Simulation summary

Within r2SCAN+rVV10, the reaction HfCp(NMe2)3 → Hf(C5H5)(NMe2)2* + NMe2* (HfCp(NMe2)3 = (cyclopentadienyl)tris(dimethylamido)hafnium) at a full inhibitor layer of aniline (bound by aniline → C6H6N* + ½ H2; 1.9 per nm²) on clean Ru(0001) (1.57 nm² cell) (remark: an unconfirmed saddle) is found to have a Bader net atomic charge of the reacting Ru at the saddle point of 0.07 e, a Bader net atomic charge of the reacting Hf at the saddle point of 2.26 e and a Bader net atomic charge of the reacting N at the saddle point of -1.09 e.